DFT results

compound, space group, case, theory, result
orthorhombic Mg8B5N10I, Imma, "vacancy on the boron sublattice, 8h position, fractional coordinates 0, 0.11, 0.1", r²SCAN with HSE06 band edges, unpaired electron count at charge +3 0.00; unpaired electron count at charge +2 1; unpaired electron count at charge +1 2; unpaired electron count at charge 0 1; unpaired electron count at charge -1 0.00
Sr6YAl(BO3)6, R-3, Be on B's site, r²SCAN with HSE06 band edges, unpaired electron count at charge +1 0.00; unpaired electron count at charge 0 1; unpaired electron count at charge -1 0.00